First-principles data

ZnPtPdHf in I-4m2 was studied in r2SCAN, where its average net Bader charge per Hf atom equals 1.80 e, its average net Bader charge per Pd atom equals -0.68 e, its average net Bader charge per Pt atom equals -1.33 e and its average net Bader charge per Zn atom equals 0.21 e.